[LDA] TiMnGa2 (Pmmm), (110) surface, 6.6 Å film: electronic density of states near the Fermi level (within about 0.2 eV) = 0.854 states/eV per atom, spin polarization around the Fermi energy = -11.06 %, largest single-site spin moment (m_max) = 2.874 μB
[r2SCAN+rVV10] NiSi (Pmmn), (010) surface, 14.6 Å film: electronic density of states near the Fermi level (within about 0.2 eV) = 0.304 states/eV per atom
[vdW-DF] TiSnS4 (P2/m): electronic density of states near the Fermi level (within about 0.2 eV) = 0.182 states/eV per atom
[PBEsol] delta′-NbN (P63/mmc), (10-10) surface, 10.2 Å film: electronic density of states near the Fermi level (within about 0.2 eV) = 0.524 states/eV per atom
[PBE+D3(BJ)] HfZrSe3Te (P21/m), two-dimensional structure, 2 layers (remark: doubtful): electronic density of states near the Fermi level (within about 0.2 eV) = 0.130 states/eV per atom
[PBE] CoFe, (110) film, about 10 Å thick, with Al for the outermost Fe: electronic density of states near the Fermi level (within about 0.2 eV) = 0.562 states/eV per atom, spin polarization around the Fermi energy = -26.63 %, largest single-site spin moment (m_max) = 2.748 μB
[PBEsol] K2NiF4-type Sr2VO4: electronic density of states near the Fermi level (within about 0.2 eV) = 0.324 states/eV per atom, spin polarization around the Fermi energy = 82.46 %, largest single-site spin moment (m_max) = 0.584 μB
[PBE] Hf4CN (Cmmm): electronic density of states near the Fermi level (within about 0.2 eV) = 0.466 states/eV per atom
[PBE] PdNiGe2 (Pmn21), (100) surface plane, 5.3 Å film: electronic density of states near the Fermi level (within about 0.2 eV) = 0.460 states/eV per atom
[r2SCAN] TiAl (P4/nmm), (100) surface plane, 7.0 Å film: electronic density of states near the Fermi level (within about 0.2 eV) = 0.821 states/eV per atom
[LDA] MnNiO2 (P4/mmm), (110) surface plane, 6.5 Å film (remark: not the ground state; doubtful): electronic density of states near the Fermi level (within about 0.2 eV) = 0.595 states/eV per atom, spin polarization around the Fermi energy = -20.00 %
[PBEsol] TiMoCu2 (Pmn21), (100) surface plane, 4.4 Å film: electronic density of states near the Fermi level (within about 0.2 eV) = 0.806 states/eV per atom